PET-MAD-S 1.6 (machine-learned potential) run on Al2 In1 N6 Sc3 (space group Cm) finished: formation energy = -1.50 eV atom⁻¹
revPBE run on Al1 Ga1 N3 Y1 (space group P1) (remark: doubtful: it includes the strain energy of another functional's geometry) finished: formation energy = -0.90 eV atom⁻¹
DFT-LDA run on Mo1 Nb1 S6 W1, 2D form finished: formation energy = -1.08 eV atom⁻¹
GGA-PBE run on As2 In5 P1 Sb2 (space group Cm) finished: formation energy = -0.17 eV atom⁻¹
MACE-MPA-0 (machine-learned potential) run on ZrSe2 (space group Fm-3m) (remark: doubtful: it includes the strain energy of another functional's geometry) finished: formation energy = -1.04 eV atom⁻¹
rev-vdW-DF2 run on Bi1 Ge1 Sb1 Se4 (space group R3m) finished: formation energy = -0.28 eV atom⁻¹
MACE-MPA-0 (machine-learned potential) run on Ca1 In1 La1 O4 (space group I4mm) finished: formation energy = -2.62 eV atom⁻¹
GGA-PBEsol run on InGa2N2As (space group Cm) finished: formation energy = -0.19 eV atom⁻¹
GGA-PBEsol run on SrCaW2Se6 (space group P4/mmm) finished: formation energy = -0.53 eV atom⁻¹
DFT-LDA run on Ge2 O6 Ti1 Zr1 (space group R3m) (remark: doubtful: it includes the strain energy of another functional's geometry) finished: formation energy = -2.64 eV atom⁻¹
rVV10 run on GaScBN3 (space group Amm2) finished: formation energy = -0.58 eV atom⁻¹
GGA-PBE run on Pd1 Pt3 (space group Pmmm) (remark: doubtful: it includes the strain energy of another functional's geometry) finished: formation energy = 0.01 eV atom⁻¹